Computed values

harmonic transition-state theory on rev-vdW-DF2 run on CH₃OH* → CH₃O* + H* on Rh(211) precovered with 9.4 CO/nm², 1.07 nm² cell (remark: this method missed its lab check on clean surfaces' barriers; the layer rearranges into a higher form than its reference, and a lower one may exist; any barrier to entering the layer is left out) finished: log10 of the reaction probability per collision from the gas (300 °C, if the layer doesn't block it) = -4.7
harmonic transition-state theory on RPBE//rev-vdW-DF2 run on surface reaction Ir(MeNC(Me)NMe)(CO)₂(a) → Ir(CH₃NC(CH₃)NCH₂)(CO)₂(a) + H(a) on Ir(111) with a preadsorbed Zn density of 15.5 nm⁻², 1.61 nm² cell, Me-amd: N,N'-dimethylacetamidinate (remark: may be too fast, as any rise to the separated fragments isn't counted) finished: log10 of the reaction probability per collision from the gas (300 °C) = -28.8
harmonic transition-state theory on RPBE//rev-vdW-DF2 run on reaction N2H4* → 2 NH2* on Ru(10-15) precovered with 0.6 cymene per nm², 1.69 nm² cell, cymene: p-cymene (remark: the search may have missed a lower arrangement of the layer; any barrier to entering the layer is left out) finished: log10 of the reaction probability per collision from the gas (300 °C, if the layer doesn't block it) = 0.0
harmonic transition-state theory on rev-vdW-DF2 run on splitting of surface-bound (CH₃)₂NNH₂ into surface-bound CH₃N(CH₂)NH₂ and H on the molybdenum (110) surface already carrying 2.3 ethylcyclopentadienyl ligands per square nanometer, 1.75 nm² cell (remark: this method missed its lab check on clean surfaces' barriers; any barrier to entering the layer is left out; may be too fast, as any rise to the separated fragments isn't counted) finished: log10 of the reaction probability per collision from the gas (300 °C, if the layer doesn't block it) = -4.0